Simulation summary

PBE predicts that the (11-20) ScGaN2 surface (P3m1, #156) (10.2 Å thick film) has a calculated bandgap of 1.85 eV. MEAM (force field) predicts that PdNi (P-6m2, #187) has a G_H of 66.52 GPa, a Hill-averaged Young's modulus of 178.3 GPa, a c11 of 294.2 GPa, a c12 of 157.3 GPa, a c13 of 115.4 GPa and a c33 of 306.3 GPa. LDA predicts that P substituting for O (site 2 of 3) in MoO3-II (P21/m) (1 in 24) (remark: doubtful: it includes the strain energy of another functional's geometry) has a ΔE_sub of 4.64 eV. r2SCAN+rVV10 predicts that the (1 0 0) CoPtGe2 surface (Pmn21, #31) (5.4 Å thick film) has a work function of 4.81 eV. r2SCAN+D3(BJ) gives a sheet of SnGeSSe3 (Cm) (4 layers) (remark: doubtful) an electron affinity of 5.89 eV. rev-vdW-DF2 predicts that HfVTe4 (P2/m, #10) has a unit cell dimension a of 6.552 angstrom, a b lattice parameter of 3.791 angstrom, a c-axis length of 6.613 angstrom, a calculated density of 7.481 g cm⁻³, an average nearest-neighbor distance of 2.771 angstrom and an angle between the a and c axes of the conventional cell of 90.16 degrees. LDA predicts that Ta3Nb5 (Pmmm, #47) has a calculated bandgap of 0.00 eV. r²SCAN predicts that A15 Mo3Ge has a density of states within about 0.4 eV of the Fermi energy of 0.484 states/eV per atom. BLYP predicts that the (1 1 0) anatase hafnium oxide surface (I41/amd, #141) (5.6 Å thick film) has an ionization energy of 6.36 eV. r²SCAN predicts that a neutral N vacancy defect (next to 3 Ti and 3 Zr) in Zr2Ti2CN3 (R3m, #160) (relative to the pure elements, supercell of 32 atoms) has a defect formation energy of 3.21 eV. PET-MAD-S 1.6 (machine-learned potential) gives In2Al2AsPSb2 (Pm, #6) an enthalpy of formation of -0.31 eV/atom. PET-OMat-S (machine-learned potential) predicts that the (1 0 0) CeFeCoP2 surface (I-4m2, #119) (3.7 Å thick film) has an E_surf of 1.47 J/m2. PBE predicts that Pt2InAs (Pmn21, #31) (remark: doubtful: it includes the strain energy of another functional's geometry) has an enthalpy of formation of -0.32 eV/atom. LDA gives the (1 1 0) B1 manganese(II) oxide surface (9.4 Å thick film) (remark: not the ground state) a density of states within about 0.2 eV of the Fermi energy of 0.656 states/eV per atom, a spin polarisation of the electronic states near the Fermi level of 14.84 % and a maximum spin magnetic moment on a single atom of 3.784 μ_B. SevenNet-l3i5 (machine-learned potential) gives N at the O position (next to 2 Ti) in Ba3TaTi2O9 (P-3m1, #164) (1 in every 18 substituted) a ΔE_sub of 2.85 eV. LDA predicts that a slab model of the (100) surface of TaW (roughly 10 angstroms thick) has a density of states within about 0.2 eV of the Fermi energy of 1.237 states/eV per atom.